Calculated properties

crystal  symmetry  method  static dielectric constant  experiment
sodium aluminum sulfate  P-4, No. 81  DFT-r2SCAN  5  -
Rb₂PdI₂Br₄  I4/mmm, No. 139  r2SCAN+rVV10  25  -
lithium orthosilicate  P4₂/m, No. 84  DFT-r2SCAN  7  -
sodium orthoniobate  C2/m, No. 12  DFT-r2SCAN  13  -
B2SO6  C2  r2SCAN+rVV10  11  -
Pb₂MgTeO₆  R3, No. 146  DFT-r2SCAN  128  -
lead iodide  Fd-3m, No. 227  r2SCAN+rVV10  14  PbI2 (P-3m1): static permittivity 20.8 (at 0.5-1 MHz)
Li₂ZnAl₂O₅  P2₁, No. 4  DFT-r2SCAN  6  -
MgBe₂As₂  P-3m1, No. 164  DFT-r2SCAN  18  -
KH₃F₄  R3, No. 146  DFT-r2SCAN  4  -
K₂Be(CO₃)₂  C2, No. 5  DFT-r2SCAN  5  -
Ca₂MgN₂  Cmc2₁, No. 36  r2SCAN+rVV10  17  -
BaHgO₂  P2₁2₁2, No. 18  DFT-PBEsol  12  -
InSnBr₃  R3c, No. 161  r2SCAN+rVV10  27  -
molybdenum diselenide  R3m, No. 160  HSE06+D3  14  MoSe2 (P63/mmc): static permittivity 20 (in the basal plane)
Mg3Sb2  P-3m1  DFT-r2SCAN  27  -
Hf₂ZrS₆  C2/m, No. 12  DFT-r2SCAN  26  -
BeBrCl  Cmc2₁, No. 36  r2SCAN+rVV10  5  -
NaLi3I4  Pmn21  r2SCAN+rVV10  5  -
lithium tetrafluoroborate  P3₁21, No. 152  DFT-r2SCAN  4  -
rhombohedral AgBiSe2  R-3m  DFT-r2SCAN  83  -
Ca₄Ge₃Si₂O₁₄  P321, No. 150  DFT-r2SCAN  19  -
KNaAl₂Te₄  I-4, No. 82  r2SCAN+rVV10  9  -
Nb2O5  C2  DFT-PBEsol  61  Nb2O5 (amorphous): static permittivity 40
barium arsenate  R-3m, No. 166  DFT-r2SCAN  19  -
BiCuO2  P21/m  DFT-PBEsol  26  -
GeO(SO₄)  C2/c, No. 15  r2SCAN+D4  12  -
Sr₂LuSbO₆  R-3, No. 148  DFT-r2SCAN  22  Sr2LuSbO6 (cubic): static permittivity 11.3 (at 1 MHz)
Hg3Ta2(SO4)F10  Fdd2  r2SCAN+rVV10  10  -
barium titanate  R3m, No. 160  DFT-r2SCAN  6  BaTiO3 (perovskite, P4mm): static permittivity 1700 (ceramic)
Na₃LuF₆  P2₁/c, No. 14  DFT-r2SCAN  7  -
CaBeC  Pnma, No. 62  r2SCAN+rVV10  22  -